Calculated properties

Calculations on Al substituting for Cd (Al(Cd)) in CdZnO₂ [Cmmm, #65] (1/8 substitution) with hybrid DFT (HSE06) (remark: doubtful: it includes the strain energy of another functional's geometry) yield a substitutional energy of -4.18 eV. Calculations on Ge substituting for Ga (Ge(Ga)) (next to 1 As and 3 Sb) in In₅Ga₂As₃Sb₄ [Cm, #8] (1/6 substitution) with PET-OMAD-S (machine-learned potential) yield a substitutional energy of 0.68 eV. With DFT (r2SCAN), we obtain for Bi substituting for Ge (Bi(Ge)) in ThFe₂Ge₂ [I4/mmm, #139] (1/10 substitution) a substitutional energy of 1.99 eV. Calculations on H substituting for O (H(O)) in ceria (cerium dioxide) (1/32 substitution) with MACE-MPA-0 (machine-learned potential) yield a substitutional energy of 2.80 eV. Calculations on Sn substituting for In (Sn(In)) (site 2 of 2) in In₂GaAl₃As₆ [P3m1, #156] (1/8 substitution) with mBEEF (remark: doubtful: it includes the strain energy of another functional's geometry) yield a substitutional energy of 1.25 eV. Calculations on Au substituting for Pd in SrPdSb [P63/mmc] (1 in 12) with DFT (PBEsol) yield a substitutional energy of 0.02 eV. With DFT (PBEsol), we obtain for Fe substituting for Mn (Fe(Mn)) in BaMnRhP₂ [I4̄m2, #119] (1/5 substitution) a substitutional energy of -0.13 eV. With PET-OMat-S (machine-learned potential), we obtain for Nd substituting for Ce (Nd(Ce)) (21-fold site) in CeNiB₄ [I4/mmm, #139] (1/4 substitution) a substitutional energy of 0.33 eV. Calculations on Ge substituting for C (Ge(C)) in B₆C [R3̄m, #166] (1/8 substitution) with PET-OMAD-S (machine-learned potential) yield a substitutional energy of 0.60 eV. With DFT (PBEsol), we obtain for Cd substituting for Zn in AgCuZnGeTe4 [I-4] (1 in 5) a substitutional energy of -0.02 eV. With DFT (PBEsol), we obtain for Si substituting for Ga (Si(Ga)) (5-fold site) in Y₃Au₇Ga₄ [P1̄, #2] (1/8 substitution) a substitutional energy of -0.04 eV. With DFT (PBEsol), we obtain for I substituting for S (next to 1 Cd and 3 Mg) in MgCd2S2Te [P3m1] (1 in 18) a substitutional energy of 1.15 eV.